Simulation summary

H/Si(100) at a coverage of 3.4 nm⁻² (substrate initially bare with p(2×2) buckled dimers), recoil ejection of SiH from the surface, COM kick to SiH along the outward normal, E_recoil = 9.649 eV, 3 Si-Si bonds to slab, group's Si at depth 1.39 Å from topmost atom, A_cell = 1.18 nm², T = 0 K, one run | r2SCAN molecular dynamics | greatest atomic displacement in the substrate at the instant the recoiling SiH escapes 1.45 Å